When a bilayer of GaSe-type GaInS2 (S-Ga-In-S from the bottom) on ZrS2 with its upper layer shifted 7/12 of the cell's long diagonal from AbC CaaC stacking (stacking letters from the bottom up, uppercase anions and lowercase cations, common strained lattice, AbC AbbA at a shift of 1/3) is calculated with r2SCAN+rVV10 (remark: not checked against measurements), the energy relative to AbC AbbA stacking is 17.72 meV per unit cell, the vertical distance between the nearest atomic planes of adjacent layers is 3.179 angstrom and the electrostatic potential jump from the vacuum below to the vacuum above is -389.3 mV. We ran r2SCAN+rVV10 on an N atom (in C6H18N3Ti; bonded to 2 C and Ti; accepting an H bond from N; one of 2 alike) of the adsorbed product of the step N-Ti(NEtMe)3* + NH3 → N-Ti(NH2)(NEtMe)2* + HNEtMe (earlier: Ti(NEtMe)4 binds at N-H and loses NEtMe as HNEtMe) on TiN(111), with a full layer of NH in the places of the next N (coverage 1.08 per nm²) (remark: an idealized termination; the product may have lower forms) and found that its min. N-C bond distance is 1.44 angstrom, its largest bond length d(N–C) is 1.45 angstrom, its d_N-Ti is 1.97 angstrom, its H···acceptor distance of the hydrogen bond accepted from N is 2.17 angstrom and its height along the surface normal, measured from the adsorbate-free slab's topmost heavy atom is 2.6 angstrom.